First-principles data

| Formula | Symmetry | Theory | Remark | Calculated band gap [eV] | experimental value |
|---|---|---|---|---|---|
| Mg₃MoN₄ | Pmn2₁ | DFT-HSE06 | - | 4.27 | - |
| LaAuO₃ | C2/m | DFT-HSE06 | - | 3.59 | - |
| y-Y₂Si₂O₇ | - | DD-RSH-CAM with spin-orbit coupling | - | 9.06 | - |
| Li₂BaPt | Pmmn | DFT-r2SCAN | - | 0.00 | - |
| ScInS₃ | Fddd | DFT-HSE06 | - | 2.38 | - |
| TaBO4 | I41/amd | DFT-HSE06 | - | 5.21 | - |
| RbOH·H₂O | Cmc2₁ | DFT-HSE06 | - | 6.11 | - |
| crednerite CuMnO₂ | - | DFT-HSE06 | - | 2.02 | - |
| Ti₂Sn₃O₁₀ | Cmm2 | DD-RSH-CAM with spin-orbit coupling | - | 4.82 | - |
| Cd₄TeSe₃ | Pmm2 | DFT-HSE06 | - | 1.28 | - |
| CsTlSiSe₃ | C2/m | r2SCAN+rVV10 | - | 2.33 | - |
| NaZn2InTe4 | I-4 | DD-r2SCANH with spin-orbit coupling | - | 1.56 | - |
| Na2HfTe3 | C2/m | DFT-HSE06 | - | 1.61 | - |
| Cu2ZnSiSeS3 | Cm | an optimally tuned hybrid with spin-orbit coupling | - | 2.59 | - |
| BaNd₂O₄ | Pnma | DFT-HSE06 | 4f levels left out | 4.54 | - |
| galenobismutite (PbBi₂S₄) | - | HSEsol | - | 1.44 | - |
| Mg₂CoTa₂O₈ | C2/c | r2SCAN+U | - | 3.43 | - |
| CuBC4N4 | P-43m | DD-RSH-CAM with spin-orbit coupling | - | 7.36 | - |
| HfZr3O | Pm-3m | DFT-r2SCAN | - | 0.00 | - |
| GdScO3 | Pnma | DFT-HSE06 | - | 6.19 | - |
| K5AsS4Br2 | Amm2 | DFT-HSE06 | - | 3.38 | - |
| Ta₂Cr₂C₃ | C2/m | DFT-r2SCAN | - | 0.00 | - |
| AgGaTeSe | I212121 | r2SCAN+rVV10 | - | 0.81 | - |
| Sc₇In₃N₂ | I4/mmm | DFT-HSE06 | - | 0.00 | - |
| rutile ZnF₂ | P4₂/mnm | DFT-HSE06 | - | 6.16 | band gap 7.0 eV |
| MgZnO₂ | P3m1 | DFT-HSE06 | - | 3.53 | Mg0.5Zn0.5O (alloy): band gap 4.5 eV (film) |
| ZnMoN2 | P63/mmc | DFT-HSE06 | - | 0.98 | - |
| Y₄NiMn₃O₁₂ | P1̄ | DFT-r2SCAN | - | 0.00 | - |
| Sr₂MgAl₇ | P4̄m2 | DFT-r2SCAN | - | 0.00 | - |
| As4S5 | P21 | DFT-HSE06 | - | 2.49 | - |
| BaGeTeO₆ | P312 | DFT-HSE06 | - | 5.08 | - |
| SrCu₃Si₂ | P6/mmm | DFT-r2SCAN | - | 0.00 | - |